clean MgO(100) surface, Si atom (in C3H9Si; bonded to 3 C, and to O of the surface) of the adsorbed product of the step SiMe3(NMe2) → SiMe3* + NMe2*, adsorbate coverage of 0.71 per nm² | r2SCAN on r2SCAN+rVV10 geometries (remark: the product may have lower forms) | Si Bader charge (ground state) 2.87 e | Bader atomic charge q(Si) in the core-hole final state, hole charge counted 2.08 e | adsorbate Bader electron gain in the core-hole state (overstates charge transfer) 0.27
OH-terminated α-cristobalite SiO2(101) bearing 4.9 single Si–OH groups per square nanometer, C atom (in C2H6NSi; bonded to 2 H, N and Si) of the adsorbed product of the step O-SiH(NMe2)2* → O-SiH(NMeCH2)* + HNMe2 (earlier: SiH(NMe2)3 binds at O-H and loses NMe2 as HNMe2), adsorbate coverage of 0.61 per nm² | HSE06 ΔSCF on r2SCAN+rVV10 geometries (remark: not checked against measurements; the product may have lower forms) | C 1s binding energy shift with respect to C bound to 3 H and one N in gaseous tris(dimethylamino)silane -0.36 eV
the reaction BH* → B* + H* on Mo(110) | harmonic transition-state theory on optB88-vdW//rev-vdW-DF2 (remark: the same calculation in rev-vdW-DF2 missed its lab check on barriers) | decadic logarithm of the forward rate coefficient in s⁻¹ at 200 °C 8.4 | decadic logarithm of the forward rate coefficient in s⁻¹ at 300 °C 9.2 | decadic logarithm of the forward rate coefficient in s⁻¹ at 400 °C 9.7 | 300 °C reverse rate constant per site at unit coverages, log10(k/s⁻¹) 9.2
the reaction BH3* + Cl* → BH2* + HCl* on Rh(111) precovered with 4.0 Cl per nm², 1.01 nm² cell | RPBE//rev-vdW-DF2 (remark: only an estimate, as no saddle converged; the clean surface's value is doubtful; the top lies below the separated reactants or products) | ΔETS relative to the clean surface (gas-phase reference for both) 0.28 eV
oxidation of the Ge–S bond in the GeS2 cluster model GeH2(OH)-SGeH3 by Br2 in aqueous solution, extra explicit H2O: 3, etchant: 1 mol/L, reaction type: multistep oxidation | ωB97M-V/SMD//B3LYP-D4 (remark: this method missed its lab check; the change with temperature is unreliable; the vibrations don't confirm a saddle; B3LYP-D4 and ωB97M-V disagree, so the saddle may be misplaced) | ΔG‡(80 °C, largest rise from reactants or any earlier minimum) 42.4 kJ/mol | log₁₀(k_TST/s⁻¹) per bond (80 °C, [etchant] = 1 M) 6.6
a-InZnO (In:Zn = 1:5), O atom (neighbours Zn at 1.90 Å (which has 4 O), Zn at 1.93 Å (4 O), Zn at 2.05 Å (4 O), In at 2.30 Å (5 O); 2.5 Å from the defect) at interstitial H (charge 0; as H on metal; nearest metals Zn at 1.8 Å, In at 2.0 Å, Zn at 2.8 Å, Zn at 2.9 Å and Zn at 3.0 Å) | r²SCAN (remark: a learned potential made the glass; the structure isn't a minimum in HSE06; this form is never the stable one in HSE06) | oxygen-17 isotropic hyperfine coupling (HFC) -27.5 MHz | principal value of A(¹⁷O) with the smallest magnitude -14.6 MHz | ¹⁷O hyperfine tensor eigenvalue of second-largest magnitude -14.7 MHz | ¹⁷O HFC tensor principal value of greatest magnitude -53.2 MHz
Ta4N3 in I4/mmm, molybdenum interstitial defect (Mo_i), ordered alloy | r²SCAN | Mo Bader charge -0.21 e | atomic magnetic moment of molybdenum 0.0 Bohr magnetons | relaxation volume ΔV_rel 19.1 Å^3 | minimum Mo-N distance 2.30 angstrom | minimum Mo-Ta distance 2.36 angstrom
the gas-phase reaction BiI3 + H2O → BiI2(OH) + HI | ωB97M-V | imaginary frequency of the transition state (absolute value) 484 cm^-1 | breaking O-H bond length in the transition state 1.460 angstrom | breaking Bi-I bond length in the transition state 3.562 angstrom | I-H distance of the forming bond at the TS 1.738 angstrom | Bi-O distance of the forming bond at the TS 2.117 angstrom
free-standing pristine monolayer 1H-MoS2 | HSE06+rVV10 on r2SCAN+rVV10 geometries | top filled electronic level, measured from the vacuum level -6.45 eV | vacuum-referenced LUMO energy -4.27 eV
zinc-blende GeSi in F-43m, magnesium interstitial defect (Mg_i), ordered structure, +2 charge state, defect concentration 1×10²⁰ cm⁻³, electron-phonon scattering neglected | HSE06 (partly with r2SCAN force constants) + T-matrix and Boltzmann transport (remark: the same calculation in r2SCAN missed its lab check on dopants that give free carriers; the real, disordered material conducts heat much less well) | average phonon-defect scattering rate at 0.5 THz due to force-constant changes only 0.0013 ns⁻¹ | average phonon-defect scattering rate at 1 THz due to force-constant changes only 0.026 ns⁻¹ | average phonon-defect scattering rate at 1.5 THz due to force-constant changes only 0.18 ns⁻¹ | average phonon-defect scattering rate at 2 THz due to force-constant changes only 0.95 ns⁻¹ | average phonon-defect scattering rate at 3 THz due to force-constant changes only 25 ns⁻¹ | average phonon-defect scattering rate at 4 THz due to force-constant changes only 57 ns⁻¹
interstitial H in amorphous In-Ga-Zn oxide (In:Ga:Zn = 1:2:1), charge -1, as a hydroxyl whose O is bonded to Zn at 2.06 Å, In at 2.21 Å, In at 2.37 Å, with the next O 1.69 Å from H | r²SCAN (remark: a learned potential made the glass; this method's wavenumbers just missed their lab check) | harmonic O–H stretch wavenumber 3208 cm^-1 | bond length d(O-H) 0.990 angstrom | H Bader charge 0.60 e
monoclinic HfO2 in P21/c, P on O's site, on the O site with 3 Hf neighbours at a mean 2.08 Å, net spin 0 μB at charge +5 and 1 μB at charge +4, in a metastable form at charge +4 | r²SCAN (remark: it has rearranged away from the named sites; one charge is never the lowest (negative U); the host also self-traps holes; such barriers missed their lab check, and real ones can be far lower) | hole capture barrier Eb (classical, CCD, initial charge state q = +4) 0.00 eV | Marcus activation energy for hole capture by the defect in charge state +4 0.02 eV
gaseous Ga(NHMe)2, name: bis(methylamido)gallium | ωB97M-V//ωB97X-D3(BJ) (remark: not checked against measurements) | IE_ad 6.32 eV
BeAu2 in I4/mmm, no grain boundaries, completely diffuse surface scattering, orientation average | RPBE + a Boltzmann size-effect model (remark: not checked against measurements; its bulk resistivity comes from a calculation that missed its lab check) | ρ_film (5 nm, 295 K) 17.7 μΩ·cm | ρ_film (10 nm, 295 K) 13.4 μΩ·cm | ρ_film (20 nm, 295 K) 11.2 μΩ·cm | ρ_film (50 nm, 295 K) 9.90 μΩ·cm
ruthenium monoaluminide in Pm-3m, phosphorus at the aluminum position (P_Al) | GGA-PBEsol (remark: not checked against measurements) | formation energy relative to the most stable P site in the extreme Ru-rich limit, where a native defect has zero formation energy 0.00 eV | formation energy relative to the most stable P site in the extreme Al-rich limit, where a native defect has zero formation energy 0.00 eV | relative formation energy of P (most stable site = 0) at chemical potentials midway between the two limits 0.00 eV
pristine TiN(100), ordered monolayer of the phosphonic acid C18H39O3P (R-PO(OH)2 → RPO3* + H2, R = octadecyl) | BEEF-vdW on rev-vdW-DF2 geometries (remark: not checked against measurements; a small difference, which magnifies errors; at one density or more, includes a rearrangement of the surface) | grafting energy per additional molecule between grafting densities of 3.74 and 4.48 nm⁻² (negative = favourable) -2.8 eV
initially bare (111)-oriented bixbyite In2O3 after a surface uptake of 4.5 × 10¹⁴ H atoms/cm², removal of one surface atom as H2O(g), in-plane supercell area: 1.78 nm2 | r2SCAN+rVV10 (remark: not checked against measurements; a rebuilt layer, which a real surface needn't reach; an upper bound; electrons probably enter the slab's conduction band, so it's sensitive to the cell and method) | energy required for removal at the least strongly held site found, any ligands being taken from the surface 1.64 eV
wurtzite cadmium(II) selenide in P63mc, iron at the cadmium position (Fe_Cd) | DD-RSH-CAM (remark: this method missed its lab check on levels) | ZPL (e⁻ capture at q = +1) 1.54 eV | Franck–Condon relaxation energy on electron trapping by the +1 charge state 0.32 eV | mean phonon energy ħω for electron capture at q = +1 23 meV | S (Huang–Rhys, lower bound) for e⁻ capture at q = +1 13.9 | classical activation energy for non-radiative electron capture by a centre of charge +1 1.15 eV | peak emission energy Eem for electron capture at charge +1 (if radiative) 1.22 eV
4H-SiC(0001), with one H on each top Si atom, after adsorbing 4.1 HCl per nm², reaction HCl(g) → HCl(surface, split or whole), in-plane supercell area: 0.98 nm2 | r2SCAN+rVV10 (remark: this method missed its lab check on metals; a rebuilt layer, which a real surface needn't reach; on the hexagonally stacked one of this polytype's two terraces) | ΔEr averaged over coverage from 0 to this value -0.61 eV | ΔEr averaged over the coverage interval starting at 3.1 nm⁻² and ending at this coverage -0.82 eV
gaseous MoMeCl⁻, sextet, anion of: chloro(methyl)molybdenum | ωB97X-D3(BJ) | energy of zero-point vibrations 0.924 eV | lowest harmonic vibrational frequency 66 cm^-1 | highest harmonic vibrational frequency 3018 cm^-1
body-centred cubic W(110) / Si / body-centred cubic W(110) stack with Si at 3.5 × 10¹⁴ cm⁻², bottom-up layer sequence, 0° between close-packed rows | LAK + Landauer transport (remark: the same calculation in r2SCAN missed its lab check on sharp joins of pure metals; an idealized interface) | Sharvin-corrected specific resistance 1.02 fΩ m² | average electron reflection coefficient 41.7 % | conductance per area from the Landauer formula 0.4079 ×10¹⁵ S/m²
clean Ru(0001), reaction RuO4 → RuO3* + O* at a full inhibitor layer of N,N-dimethylaniline (bound by PhNMe2 → C8H10N* + ½ H2; 1.9 per nm²), less one molecule per cell,, 1.57 nm² periodic slab model | rev-vdW-DF2//r2SCAN+rVV10 (remark: not checked against measurements; its electronic state is in doubt) | reaction energy before product desorption, relative to the separated reactants -5.04 eV
CuAu-ordered AlGaAs2 in P-4m2, ruthenium at the aluminum position (Ru_Al), ordered alloy | DD-RSH-CAM | ZPL (e⁻ capture at q = +1) 1.22 eV | Franck–Condon relaxation energy on electron trapping by the +1 charge state 0.09 eV | peak emission energy Eem for electron capture at charge +1 (if radiative) 1.13 eV | photoluminescence linewidth at 300 K for recombination of a conduction-band electron with the defect in charge state +1 0.16 eV
a-InGaZnO4, one H2O molecule | transition-state theory on rev-vdW-DF2 on r2SCAN+rVV10 geometries (remark: not checked against measurements; a learned potential made the glass; for the intact gas, which may also react with the glass; may be too low, as a cell with no path isn't counted; uncertain by an order of magnitude or more; a real film may be far more permeable; in some cells the gas reacts beyond the saddle) | log10 of the permeability in mol/(m s Pa) (dilute gas, 25 °C, median from one cell) -63.3 | log10 of the permeability in mol/(m s Pa) (dilute gas, 200 °C, median from one cell) -45.9 | log10 of the permeability in mol/(m s Pa) (dilute gas, 400 °C, median from one cell) -37.1
cobalt metal in P63/mmc, decohesion at a (0001) layer of sulfur atoms substituting for cobalt, S areal density 4.78 nm⁻², i.e. 1 per 4 in-plane primitive cells, uncharged cell, interlayer spacing 1.98 Å at the cut | RPBE on rescaled PBEsol geometries (remark: the same calculation in PBEsol missed its lab check) | change in relaxed work of separation per S atom (bulk-to-surface segregation energy, negative if embrittling) -2.00 eV | relative change in relaxed W_sep vs. the pure crystal -38.5 %
clean GaP(001)-2×4 with mixed dimers, reaction InCl(g) → InCl* (adsorption of a growth species), 2.36 nm² cell | r2SCAN+rVV10 (remark: not checked against measurements) | adsorption energy (negative if bound) -1.40 eV
gas-phase reaction [In(NEt2)]2 → 2 In(NEt2) | a collision-limit estimate on ωB97M-V//PBE0-D3(BJ) (remark: not checked against measurements) | upper-bound log10 k(p→∞) at 200 °C, with k in s⁻¹ 6.7 | upper-bound log10 k(p→∞) at 300 °C, with k in s⁻¹ 8.8 | upper-bound log10 k(p→∞) at 400 °C, with k in s⁻¹ 10.3
alpha-Al2O3 in R-3c, Be on Al's site, charge +1, C1 but nearly C3 symmetry, local vibrational mode: the 2nd highest of 2 | r²SCAN (remark: its lab check passed, but had no case like this; may lie within the host's longitudinal optical band) | mode frequency (harmonic) 895 cm^-1 | harmonic frequency ω with an O atom 1.60 Å away from the defect's Be labeled as ¹⁸O instead of ¹⁶O 889 cm^-1
bare Si(100) slab with p(2×2) dimer buckling, C atom (bonded to 3 H and N) of intact adsorbed MeNH2, adsorbate coverage of 0.85 per nm² | r2SCAN+rVV10 | d(C–H) 1.09 angstrom | d(C–N) 1.49 angstrom | height above the topmost non-hydrogen atom of the adsorbate-free surface 1.4 angstrom
gaseous FeCp(CO)⁺, quintet, cation of: carbonyl(cyclopentadienyl)iron | ωB97M-V//ωB97X-D3(BJ) (remark: the singlet is spin-contaminated, so the true gap may differ much; a ground state's spin is unsure) | electronic energy difference (singlet minus quintet) 0.59 eV
monoclinic zirconium oxide in P21/c, iron interstitial defect (Fe_i) | r2SCAN with HSE06 band edges (remark: a lower state may be missing; such peaks were too low in GaN) | peak emission energy Eem for electron capture at charge +3 (if radiative) 2.21 eV
amorphous Ga-Zn oxide (Ga:Zn = 5:1), Ga atom (bonded to 4 O; 3.35 Å from the defect) at an O vacancy (charge 0; the missing O was bonded to 2 Ga and 1 Zn; nearest metals Ga at 1.6 Å, Ga at 1.8 Å, Zn at 2.5 Å, Ga at 3.0 Å and Ga at 3.3 Å) | LAK on r2SCAN geometries (remark: such values missed their lab check; a learned potential made the glass) | ⁷¹Ga quadrupolar coupling constant C_Q 25.0 MHz